DFT results

## Mo(C6H6)(CO) on the (110) surface of molybdenum precovered with 8.0 oxygen atoms per nm², 1.12 nm² surface supercell
RPBE//rev-vdW-DF2 results
remark: the same calculation in rev-vdW-DF2 missed its lab check on clean surfaces; the layer rearranges into a higher form than its reference, and a lower one may exist; close to its periodic image, so may depend on the cell's size; it binds differently on the clean surface
adsorption energy relative to that on the clean surface (positive = destabilized): 1.01 eV